First-principles data

[rev-vdW-DF2] elementary step Mo(NH3)I2* → MoI2* + NH3* on the Mo/N termination of β-Mo2N(001) (remark: the barrier may be far too high, as the path may not begin at the reactant's lowest pose): r(Mo···N) of the scissile bond in the transition structure = 2.51 Å, magnitude of the imaginary vibrational wavenumber at the saddle point, slab kept rigid = 124 cm⁻¹, net charge on the adsorbate at the saddle point (Bader partitioning) = -0.41 e, zero-point vibrational energy correction to the forward reaction barrier = -0.05 eV
[r2SCAN on HSE06 geometries] wurtzite GaN [P63mc], Al on Ga's site next to F on N's site, charge +1, spin 1/2, about Cs symmetry, nucleus: Al with 1 F at 1.81 Å and 3 N at 1.85 to 1.86 Å, part of the defect, 3.56 Å from the atom with the most spin (remark: this charge is never the stable one): ²⁷Al quadrupolar coupling constant = 17.5 MHz, net spin within the atom's Voronoi cell = 0.004 electrons
[r2SCAN+rVV10] unsupported (0001)-oriented slab of 4 cation layers from the P-3m1 hexagonal polymorph of La2O3, indexed with a = 3.9 Å, b = 3.9 Å, c = 6.1 Å, clean slab biaxially strained by -2% (remark: not checked against measurements; the k-mesh can miss a band edge): energy from the valence band maximum to the vacuum level (average of both surfaces) = 6.06 eV, electron affinity E_vac − EC (avg. of both sides) = 1.55 eV, calculated energy gap (counting any surface states) = 4.51 eV
[rev-vdW-DF2//r2SCAN+rVV10] hydroxylated monoclinic HfO2(-111) with 2.3×10¹⁴ cm⁻² terminal and 2.3×10¹⁴ cm⁻² bridging OH groups, reaction O-H* + MoF6 → O-MoF5* + HF (first ligand exchange), lateral cell area of 1.31 nm² (remark: not checked against measurements; a surface atom is also pulled from its site; other bonds change too): net reaction energy including product desorption, from separated reactants to separated products = -2.17 eV
[transition-state theory on r2SCAN+rVV10] a single Cu adatom on Al(111) with Bi in a quarter of its top layer (remark: not checked against measurements; the adatom is metastable, as it's lower once it enters or rearranges the surface; the adatom is partly embedded, or the surface buckles under it; the added element's arrangement is assumed; the prefactor is assumed, and may be tenfold off; only a scale, as the barrier is under 3 kT): kex per path, adatom ↔ surface atom (T = 100 °C) = 5e+11 s⁻¹, kex per path, adatom ↔ surface atom (T = 250 °C) = 1.5e+12 s⁻¹, kex per path, adatom ↔ surface atom (T = 400 °C) = 3.1e+12 s⁻¹
[harmonic transition-state theory on RPBE//rev-vdW-DF2] elementary step SiH3CH3* → SiH2CH3* + H* on CoSi2(111) (Si termination) with CH2CHCH2 pre-adsorbed at 6.3 per nm², lateral cell area: 1.12 nm² (remark: the surface itself rearranges; the search may have missed a lower arrangement of the layer; no saddle was found on the path): decadic logarithm of the reactive sticking coefficient at 300 °C in the absence of blocking by the layer = -28.3
[harmonic transition-state theory on optB88-vdW//rev-vdW-DF2] Ni(N,N,N',N'-tetramethylethylenediamine)Cl2* + Al(CH3)3* → Ni(N,N,N',N'-tetramethylethylenediamine)Cl* + Al(CH3)3Cl* on Al-terminated NiAl(100), tmeda: tetramethylethylenediamine (remark: the same calculation in rev-vdW-DF2 missed its lab check on barriers; a bond is so stretched that an adsorbate may be little more than its pieces; the barrier may be far too high, as the path may not begin at the reactant's lowest pose; only an estimate, as no saddle converged): log10 of the site-normalized backward rate constant in s⁻¹ at unit coverages, 300 °C = 10.5
[PBEsol on r2SCAN geometries] HfC [No. 225], tin diffusing by the vacancy mechanism, C-site substitutional–vacancy pair, vacancy also on the C site (remark: not checked against measurements; activation energies built on it missed their lab check): migration barrier in all three dimensions = 3.47 eV, maximum saddle-point energy of the dopant-moving jumps, with the lowest dopant–vacancy pair as zero = 2.70 eV
[rev-vdW-DF2] H2O on Ru(0001) precovered with C10H14 (p-cymene) at 0.6 per nm², 1.59 nm² cell, cymene: p-cymene: minimum adsorbate–surface O–Ru distance = 2.31 Å, O–H bond length in the adsorbate = 0.98 Å
[LC-ωPBE-D3(BJ)/SMD//B3LYP-D4] wet-etch step in which HF in water breaks the Si-O bond of the SiO2 cluster model SiF3-OSi(OH)3, no explicit water beyond the model, etchant concentration 1 mol·L⁻¹, associative mechanism (remark: this method missed its lab check): Δ‡G at 25 °C (greatest increase from the reactants or any preceding local minimum) = 101.6 kJ/mol, log10(k_Eyring/s⁻¹) per bond at 25 °C with 1 mol/L etchant = -5.0
[harmonic transition-state theory on rev-vdW-DF2] reaction Ir(CH2CHCHCH2)(Cp)* + O* → Ir(CH2CHCCH2)(Cp)* + OH* on Ir(211) precovered with 7.7 O per nm², lateral cell area: 1.82 nm² (remark: this method missed its lab check on clean surfaces' barriers; may be too fast, as any rise to the separated fragments isn't counted): common logarithm of the rate constant of the forward reaction in s⁻¹ per site, at 200 °C and unit coverages = 2.2, common logarithm of the rate constant of the forward reaction in s⁻¹ per site, at 300 °C and unit coverages = 4.2, common logarithm of the rate constant of the forward reaction in s⁻¹ per site, at 400 °C and unit coverages = 5.6
[PBEsol] interstitial boron at the (114)/[1-10] symmetric tilt boundary in MoSi2 (C11b structure), solute coverage of one atom per 0.81 nm² (remark: not checked against measurements): segregation energy of the most favorable segregation site, with respect to an interstitial site in bulk MoSi2 (negative for binding) = -1.47 eV
[dielectric-dependent r2SCAN hybrid on r2SCAN geometries] GaP [F-43m], O on P's site at the Ga core of the 30° Shockley partial, Burgers vector 1/6⟨112⟩, line along ⟨110⟩, glide plane (111), core structure: glide set, with its core atoms paired along the line, one defect per 15.4 Å of line (remark: the same calculation in r2SCAN missed its lab check in Si; includes the potential of a charged line, which depends on the cell): Eb to the dislocation (q = +1, Eb > 0 attractive) = 0.91 eV
[HISS] interstitial H near the interface of GeO2 on Ge(111), 2.9 Å into the Ge from interface 1, bonded to 1 Ge at charge +1, bonded to 1 Ge at charge -1 (remark: one site in one model; its depth differs with its charge; the same calculation in HSE06 missed its lab check): defect effective U parameter centered on charge state 0 = 0.25 eV
[HSE06] InGaZnO4 [No. 10], nearest-neighbor V_In–W_In pair, Ga and Zn ordered in rows, charge -1, spin 1/2, on the In site with 6 O at a mean 2.19 Å and the In site with 6 O at a mean 2.19 Å, about C1 symmetry, nucleus: Ga with 5 O at 1.87 to 2.17 Å, 3.57 Å from the atom with the most spin (remark: sensitive to the k-mesh; the isotropic part lacks core polarization): ⁶⁹Ga isotropic hyperfine coupling = 60.2 MHz, b(⁶⁹Ga) (axial hf term, A∥ = a + 2b) = 2.60 MHz
[LAK on r2SCAN geometries] amorphous Ga-Zn-O with Ga:Zn = 1:2, Ga atom (with a share of the trapped electrons; neighbours O at 1.86, 1.89 and 1.94 Å; nearest metal Ga at 2.47 Å; 3.79 Å from the defect) at interstitial H (charge -1; as a hydroxyl; nearest metals Zn at 2.4 Å, Zn at 2.5 Å, Ga at 2.6 Å, Zn at 2.7 Å and Ga at 3.2 Å) (remark: such values missed their lab check; a learned potential made the glass; the structure isn't a minimum in HSE06; metals trap two of the electrons, and in HSE06 such forms are almost never as stable as charge +1; includes a lasting rearrangement of the glass): NQCC C_Q for Ga-71 = -22.3 MHz, asymmetry parameter η of the electric field gradient tensor = 0.23
[HSE06 ΔSCF on r2SCAN+rVV10 geometries] α-cristobalite SiO2(101) with 4.9 single silanols per nm², F atom (in F4H3N2W; bonded to W; accepting an H bond from O; one of 3 alike) of the adsorbed product of the step O-WF5* + N2H4 → O-WF4(NHNH2)* + HF (earlier: WF6 binds at O-H and loses F as HF), coverage 0.61 per nm² (remark: its lab check passed, but had no case like this; the product may have lower forms): F 1s BE (vs. E_vac of the adsorbate-free surface, one-point calibration to experiment) = 690.90 eV
[ωB97M-V//ωB97X-D3(BJ)] gaseous Fe(CO)(NO)2, name: carbonyldinitrosyliron (remark: not checked against measurements; unsure, as CCSD(T) disagrees; spin-contaminated): vertical ionization energy = 8.19 eV
[PBEsol on HSE06 geometries] 4H-SiC [No. 186], nearest-neighbor Mg_Si–As_Si pair, 4H, charge state +1, S = 1, Si(h) and Si(k) sites, approx. Cs symmetry: spin population summed over all As atoms = 0.00 electrons, spin population summed over all C atoms = 1.78 electrons, spin population summed over all Mg atoms = 0.08 electrons, spin population summed over all Si atoms = 0.13 electrons
[G0W0@ωB97X-D3(BJ)//ωB97X-D3(BJ)] gaseous Ru(Me-amd), name: (N,N'-dimethylacetamidinato)ruthenium (remark: not checked against measurements; a ground state's spin is unsure): ionization energy of occupied level 13, counted from the highest, degenerate levels grouped = 11.4 eV, ionization energy of occupied level 14, counted from the highest, degenerate levels grouped = 11.5 eV, ionization energy of occupied level 15, counted from the highest, degenerate levels grouped = 13.2 eV, ionization energy of occupied level 16, counted from the highest, degenerate levels grouped = 13.6 eV, ionization energy of occupied level 17, counted from the highest, degenerate levels grouped = 14.0 eV, ionization energy of occupied level 18, counted from the highest, degenerate levels grouped = 14.3 eV
[r2SCAN with half a core hole] amorphous In-Zn oxide (In:Zn = 1:5), O atom (neighbours Zn at 1.94 Å (which has 4 O), Zn at 1.95 Å (4 O), In at 2.11 Å (5 O); 3.9 Å from the defect) at an O vacancy (charge 0; the missing O was bonded to 1 In and 3 Zn; nearest metals Zn at 1.6 Å, Zn at 2.1 Å, Zn at 2.3 Å, In at 2.6 Å and Zn at 3.3 Å) (remark: such values missed their lab check; a learned potential made the glass): O K-edge absorption onset shift relative to the same atom without the defect = -0.56 eV, O K-edge NEXAFS centroid shift referenced to the same atom without the defect = 0.16 eV
[r2SCAN] amorphous Ga-Zn-O with Ga:Zn = 5:1, O atom (bonded to 3 Ga; 3.18 Å from the defect) at an O vacancy (charge 0; the missing O was bonded to 2 Ga and 1 Zn; nearest metals Ga at 1.6 Å, Ga at 1.7 Å, Zn at 2.6 Å, Ga at 3.0 Å and Ga at 3.3 Å) (remark: such values missed their lab check; a learned potential made the glass): ¹⁷O QCC (C_Q) = 4.35 MHz, asymmetry parameter η of the electric field gradient tensor = 0.75
[HSE06 ΔSCF on r2SCAN+rVV10 geometries] OH/H-terminated Si(100)-(2×1) (one of each per dimer, all OH on the same side of the dimer row), surface O atom (bonded to Si, and to Al of the adsorbate; 0.1 Å below the adsorbate-free surface's top heavy atom) beside reacted Al(NMe2)3 (turned into C6H19AlN3 (with H from the slab, on O)), adsorption density 0.85 nm⁻² (remark: its lab check passed, but had no case like this; the surface is metastable, as it has a lower form; other products may be lower): O 1s BE (vs. E_vac of the adsorbate-free surface, one-point calibration to experiment) = 534.90 eV
[optB88-vdW//rev-vdW-DF2] HCOOH* → COOH* + H* on Mo(110) already carrying 2.7 × 10¹⁴ CH2CHCH2/cm², lateral cell area: 1.12 nm² (remark: not checked against measurements): reaction energy with each species adsorbed separately = -0.49 eV